Computed values

compound & symmetry & system & functional & remark & result \\
\hline
monoclinic HfO2 & P21/c & In on Hf's site next to In on Hf's site, charge -1, spin 1/2, about C1 symmetry, nucleus: O with 1 Hf at 2.12 Å and 2 In at 2.19 to 2.27 Å, with the most spin & r²SCAN on HSE06 geometries & this charge is never the stable one; in a test radical the isotropic part was over 25% off the all-electron value & isotropic ¹⁷O hyperfine coupling a -87.4 MHz; axial ¹⁷O hyperfine coupling b (A∥ = a + 2b) -112 MHz \\
protonolysis reaction BCl(CH$_3$)$_2$(g) + HCl(g) → BCl$_2$CH$_3$(g) + CH$_4$(g) & - & - & ωB97X-D3(BJ) & - & B-C distance (reacting bond in the first reactant) 1.56 Å; B-C Mayer bond order (reacting bond in the first reactant) 1.20; Hirshfeld charge on the B in the first reactant 0.20 e; H-Cl distance (reacting bond in the second reactant) 1.28 Å; H-Cl Mayer bond order (reacting bond in the second reactant) 0.99 \\
ordered Hf$_{0.5}$Zr$_{0.5}$O$_2$ & Pc, no. 7 & (Al$_{Hf}$–Sc$_{Hf}$) defect complex, polar orthorhombic phase, Hf and Zr in alternate (001) planes, charge -1, spin 1/2, about C1 symmetry, nucleus: O with 1 Al at 1.91 Å, 1 Zr at 2.33 Å and 1 Sc at 2.58 Å, with the most spin & HSE & this charge is never the stable one & net p spin on the atom (in its PAW sphere) 0.633 electrons \\
ruthenium (0001) (clean starting surface, added oxygen coverage 1.3 nm⁻²) & - & recoil ejection of O from the surface, kick along the outward normal to the O atom, which has 3 O-Ru bonds to the surface and is outermost, 0.76 nm² cell at 0 K, one trajectory after a recoil of 6.549 eV & r²SCAN molecular dynamics & - & gain in potential energy (at 6.28 fs) 1.42 eV; gain in potential energy (at 14.01 fs) 3.78 eV; gain in potential energy (at 25.23 fs) 5.09 eV; gain in potential energy (at 38.55 fs) 5.56 eV; gain in potential energy (at 59.55 fs) 5.81 eV \\